Computed values

hexagonal TmPtSn (space group P-62m, no. 189)
functional: DFT-r2SCAN
average volume per atom: 21.0 Å^3/atom